Al3As2B2P3 (R3m, no. 160), neutral As-on-Al antisite (next to 3 As and 1 P), 70-atom cell, from the pure elements by LDA (remark: doubtful: it includes the strain energy of another functional's geometry) => formation enthalpy 2.1 eV
AgAl4Cu3La2 (P-4m2, no. 115), neutral Al monovacancy (site 3 of 3), 30-atom cell, from the pure elements by r²SCAN => formation enthalpy 1.6 eV
Ge6Se8Sn (R-3, no. 148), free-standing 2D crystal, 1 layer by HSE => E_vac − E_VBM 5.9 eV
In2LaPd8 (P-1, no. 2) by PET-OMat-S (machine-learned potential) => B_0 115 GPa